The neutral oxygen interstitial (O$_\text{i}$) in Hf$_{3}$Rh$_{4}$In (R-3m) (32-atom cell, from the pure elements) was studied in r²SCAN, where its E$_{f}$ equals -3.24 eV. Within r2SCAN+rVV10, the Sc$_{6}$Ga$_{2}$N(111) surface (Fm-3m) (10.0 Å film) is found to have a γ$_{surf}$ of 1.52 J/m2. Within GGA-PBEsol, the Y$_{2}$FeGa$_{6}$(111) surface (Fm-3m) (9.9 Å film) is found to have a γ$_{surf}$ of 1.24 J/m2. A neutral palladium antisite on the bromine site (Pd$_\text{Br}$) in Rb$_{2}$PdBr$_{4}$Cl$_{2}$ (I4/mmm) (36-atom cell) was studied in r²SCAN, where its average outward displacement of the defect's nearest neighbors equals -0.079 Å and its largest displacement magnitude among host-lattice atoms equals 0.326 Å. the RhAg$_{3}$Zn$_{4}$(110) surface (P4/mmm) (4.3 Å film) was studied in GGA-PBEsol, where its electron work function equals 4.51 eV. A neutral missing barium atom (v$_\text{Ba}$) in Ba$_{3}$MgY$_{3}$Se$_{8}$ (R-3m) (30-atom cell) was studied in HSE, where its density of states within about 0.4 eV of the Fermi energy equals 0.000 states/eV per atom. Within HSE, aluminum replacing mercury (Al$_\text{Hg}$) (site 3 of 3) in BeHg$_{3}$S$_{4}$ (P1) (1 in 12) (remark: doubtful: it includes the strain energy of another functional's geometry) is found to have a ΔE$_{sub}$ of -1.76 eV. Within r2SCAN+SOC, the Hf$_{5}$MoN$_{6}$(10-10) surface (P-62m) (4.6 Å film) (remark: doubtful: it includes the strain energy of another functional's geometry) is found to have a γ$_{surf}$ of 2.68 J/m2. CuCd2InS4 (I-42m) was studied in r²SCAN, where its volume per atom equals 23.3 Å³/atom. A (100)-oriented film of Zr$_{3}$Ga$_{3}$Al (about 10 Å thick (on the ordered crystal's own axes), with Ge for the outermost Al) was studied in HSE, where its density of states within about 0.2 eV of the Fermi energy equals 0.296 states/eV per atom. Within GGA-PBEsol, the Y$_{5}$Au$_{4}$Al(110) surface (P4/mmm) (10.1 Å film) is found to have an electron work function of 3.42 eV. the MnFe$_{7}$(100) surface (I4/mmm) (5.9 Å film) was studied in r²SCAN, where its net spin moment equals 2.94 Bohr magnetons per atom. Within r²SCAN, a (100) film of Pt2ZnGa2 (about 14 Å thick (on the ordered crystal's own axes)) is found to have a density of states within about 0.2 eV of the Fermi energy of 0.344 states/eV per atom. Within HSE, a (10-10) film of CsMo3Te3 (about 9 Å thick, with Na for the outermost Cs) is found to have a calculated band gap of 0.00 eV. the Hg$_{2}$Zn$_{2}$S$_{3}$Se(010) surface (Cm) (10.0 Å film) was studied in GGA-PBEsol, where its IP equals 5.74 eV. Within rMS-RPBEl, Ti5SbP2 (I4/mcm) (remark: doubtful: it includes the strain energy of another functional's geometry) is found to have a formation energy from the elements of -1.01 eV per atom. Lead replacing titanium (Pb$_\text{Ti}$) in Ba$_{2}$TiNbO$_{6}$ (Fm-3m) (1 in 4) was studied in GGA-PBEsol, where its density of states within about 0.4 eV of the Fermi energy equals 0.122 states/eV per atom. Within HSE, CsRb3K2Bi2 (P3m1) is found to have a calculated width of the largest electronic gap close to E$_{F}$ of 0.409 eV and a calculated HOMO-LUMO energy gap ΔE$_{HL}$ of 0.409 eV. Sc$_{3}$Zr$_{2}$N$_{4}$ (R-3m) was studied in GGA-PBEsol, where its K$_{0}$ equals 171 GPa. Tantalum replacing lead (Ta$_\text{Pb}$) in B1 lead monoselenide (1 in 16) was studied in GGA-PBEsol (remark: doubtful), where its ΔE$_{sub}$ equals 1.91 eV. Within PET-OMat-S (machine-learned potential), Ti$_{3}$Ni (P4/mmm) is found to have a volume per atom of 15.2 Å³/atom. Within optB88-vdW, half-Heusler TiCoAs (F-43m) is found to have a calculated band gap of 1.38 eV. the LaRuNAs(100) surface (P4/nmm) (4.0 Å film) was studied in MVS, where its electron work function equals 3.10 eV. NaRuF6 (#5) was studied in HSE, where its net spin moment equals 0.38 Bohr magnetons per atom. Within PET-OMat-S (machine-learned potential), La$_{5}$FeAg$_{2}$ (Pbam) is found to have a VRH shear modulus G of 10.68 GPa, a Hill-averaged Young's modulus of 29.09 GPa, a Poisson's ratio (Hill) of 0.361, a longitudinal wave velocity of the polycrystalline aggregate of 2.721 km/s, a transverse sound velocity v$_{t}$ of the polycrystalline aggregate of 1.268 km/s and a Debye temperature from elastic wave velocities of 136.6 K. YbNiAl (P31m) was studied in r²SCAN (remark: doubtful: it relaxed to a cell whose proportions differ from the given one's by over 8%), where its density of states within about 0.4 eV of the Fermi energy equals 3.249 states/eV per atom. Within BLYP, Ba3MgTaNbO9 (P3m1) is found to have a calculated width of the largest electronic gap close to E$_{F}$ of 3.027 eV and a calculated HOMO-LUMO energy gap ΔE$_{HL}$ of 3.027 eV. Calcium replacing yttrium (Ca$_\text{Y}$) in Mg$_{3}$Y$_{2}$Cu (R-3m) (1 in 8) was studied in GGA-PBEsol, where its ΔE$_{sub}$ equals 0.06 eV. Within r²SCAN, arsenic replacing nitrogen (As$_\text{N}$) in Y$_{2}$NO (R-3m) (1 in 7) is found to have a density of states within about 0.4 eV of the Fermi energy of 0.257 states/eV per atom. the Zr$_{4}$C$_{2}$TeSe(11-20) surface (P-6m2) (3.5 Å film) was studied in HSE, where its electron work function equals 3.97 eV. Within PET-MAD-S 1.6 (machine-learned potential), a neutral missing calcium atom (v$_\text{Ca}$) (site 2 of 4) in Ca$_{7}$Sn$_{2}$GeN$_{2}$ (Cmmm) (24-atom cell, from the pure elements) is found to have an E$_{f}$ of 2.75 eV. Within r²SCAN, chlorine replacing sulfur (Cl$_\text{S}$) in MgCdSTe (I2$_{1}$2$_{1}$2$_{1}$) (1 in 8) is found to have a lattice parameter a of 6.233 Å, a b-axis lattice constant of 6.217 Å, a c-axis length of 12.15 Å, an average distance from the dopant site to its 4 nearest neighbors of 2.842 Å and a relative change in volume per atom of 2.083 %.